Computed values

| Compound | Symmetry | System | Functional | Remark | Result |
|---|---|---|---|---|---|
| single Y atom adsorbed on a suspended 2H-MoS2 monolayer | - | - | r2SCAN+rVV10 with spin–orbit coupling | the same atoms are lower as another defect; such values missed their lab check | transition level ε(0/1+) measured from the VBM 1.15 eV; transition level ε(0/1+) measured down from the CBM 0.58 eV; (+1/0) charge transition level relative to the vacuum level -4.97 eV; transition level ε(1−/0) measured from the VBM 1.99 eV; transition level ε(1−/0) measured down from the CBM -0.26 eV; (0/-1) charge transition level relative to the vacuum level -4.14 eV |
| orthorhombic Ta3N5 | Cmcm | interstitial C | DD-RSH-CAM | a lower state may be missing; this method missed its lab check | transition level ε(2+/4+) measured from the VBM 1.90 eV; transition level ε(2+/4+) measured down from the CBM 0.40 eV; transition level ε(2−/2+) measured from the VBM 1.96 eV; transition level ε(2−/2+) measured down from the CBM 0.34 eV |
| low quartz (SiO2) | - | interstitial Al | G₀W₀@r2SCAN + r2SCAN relaxation energies | a lower state may be missing; an unsure finite-size correction; the host's gap may be too narrow; the carriers probably lie mostly on the host's atoms; not converged with the cell's size; not checked against measurements | transition level ε(1+/3+) measured from the VBM 4.32 eV |
| bixbyite In2O3 | Ia-3 | vacancy of O next to interstitial H, net spin 0 μB at charge +3 and 1 μB at charge +2 | DFT (r2SCAN) | one charge is never the lowest (negative U); the pair isn't bound at some charges; this method missed its lab check | transition level ε(2+/3+) measured from the VBM 1.43 eV; transition level ε(2+/3+) measured down from the CBM 0.24 eV |
| zinc-blende GaP | F-43m | Zn at the Ga position paired with O at the P position, net spin moment: 1 μB for charge -1, 0 μB for charge -2 | hybrid DFT (HSE06) | one charge is never the lowest (negative U); the pair isn't bound at some charges | transition level ε(2−/1−) measured from the VBM 1.91 eV; transition level ε(2−/1−) measured down from the CBM 0.35 eV |
| S vacancy in freestanding monolayer 1T-ZrS2 | - | - | r2SCAN+rVV10 with spin–orbit coupling | a shallow level, mostly set by the cell's size; depends on the cell's size; such values missed their lab check | transition level ε(1+/2+) measured from the VBM 0.98 eV; transition level ε(1+/2+) measured down from the CBM 0.52 eV; (+2/+1) charge transition level relative to the vacuum level -5.78 eV; transition level ε(0/1+) measured from the VBM 1.30 eV; transition level ε(0/1+) measured down from the CBM 0.20 eV; (+1/0) charge transition level relative to the vacuum level -5.46 eV |
| an extra Cu atom in porous organosilicate glass (SiCOH) with two methyl groups to three Si | - | mean over cells' lowest sites | r2SCAN+rVV10 on r2SCAN geometries | not checked against measurements; the glass is a bond-switching model; inside a band | transition level ε(1+/2+) measured from the VBM -0.24 eV |
| tetragonal HfSiO4 | I41/amd | La at the Si position | DD-RSH-CAM | less sure for a partly filled d or f shell; a charge may not be stable; this method missed its lab check | transition level ε(1−/0) measured from the VBM 3.29 eV; transition level ε(1−/0) measured down from the CBM 5.57 eV |
| Pb2ZrTiO6 | R3m | P on Ti's site | r2SCAN with HSE06 band edges | the host's gap is unsure; this method missed its lab check | transition level ε(1−/1+) measured from the VBM 2.87 eV; transition level ε(1−/1+) measured down from the CBM 1.01 eV |
| Si-I | - | Mn at a substitutional site, net spin moment: 4 μB for charge -1, 5 μB for charge -2 | DD-r2SCAN | - | transition level ε(2−/1−) measured from the VBM 1.03 eV; transition level ε(2−/1−) measured down from the CBM 0.12 eV |
| N occupying the oxygen site in a-Ga2O3 | - | on a threefold-coordinated O site with Ga neighbors at 1.79, 1.86 and 1.98 Å in the pristine host | DFT (r2SCAN) | a learned potential made the glass; not checked against measurements, and a related check on crystals missed; one site in one model | transition level ε(1−/1+) measured from the VBM 0.77 eV |
| one N atom replacing one O atom in amorphous In-Ga-Zn oxide (In:Ga:Zn atomic ratio 1:1:2) | - | host O site with In/Zn/Zn/In neighbours originally at 2.04/2.07/2.10/2.17 Å | DFT (r2SCAN) | a learned potential made the glass; not checked against measurements, and a related check on crystals missed; one site in one model | transition level ε(1−/1+) measured from the VBM 0.81 eV |
| cuprite Cu2O | - | Bi at the Cu position | r2SCAN with HSE06 band edges | spin-orbit coupling matters here, and is left out | transition level ε(1+/2+) measured from the VBM 0.59 eV; transition level ε(1+/2+) measured down from the CBM 1.45 eV; transition level ε(0/1+) measured from the VBM 1.06 eV; transition level ε(0/1+) measured down from the CBM 0.97 eV; transition level ε(1−/0) measured from the VBM 1.80 eV; transition level ε(1−/0) measured down from the CBM 0.23 eV |
| diamond-cubic Ge | Fd-3m | K at a substitutional site | DD-RSH-CAM + a hydrogenic model with r2SCAN's band mass | an unsure finite-size correction; not converged with the cell's size; spin-orbit coupling matters here, and is left out; this method missed its lab check | transition level ε(1−/0) measured from the VBM 0.01 eV; transition level ε(1−/0) measured down from the CBM 0.70 eV |
| interstitial O in amorphous InGaZnO4 (cooled at 270 K/ps) | - | at a site where it rests at charge 0 as a peroxide ion, with O bonded to Zn at 1.91 Å, Ga at 2.05 Å, and O bonded to Ga at 1.98 Å, Zn at 1.99 Å | hybrid DFT (HSE06) | a learned potential made the glass; not checked against measurements, and a related check on crystals missed; one site in one model | transition level ε(2−/0) measured from the VBM 1.35 eV |
| (CH)_Te in free-standing monolayer 2H-MoTe2 | - | - | r2SCAN+rVV10 | a carrier spreads over the cell; the carrier is lower when delocalised; such values missed their lab check | transition level ε(0/1+) measured from the VBM -0.59 eV; transition level ε(0/1+) measured down from the CBM 1.76 eV; (+1/0) charge transition level relative to the vacuum level -5.66 eV |